Formula & Symmetry & Method & Volume [Å³/atom] \\
\hline
tetragonal AgPN2 & No. 122 & r2SCAN+rVV10 & 10.9 \\
monoclinic CdAl4O7 & No. 15 & r2SCAN0 & 12.0 \\